compound & space group & method & result \\
\hline
MnGaAl₂ & I4/mmm & PBEsol+SOC & density of states within about 0.2 eV of the Fermi level 0.357 states/eV per atom; largest spin moment on one atom 1.915 μB; largest orbital moment on one atom, in size 0.008 μB \\
Au₅PbGe & P4/mmm & LDA & volume 18.9 Å³/atom \\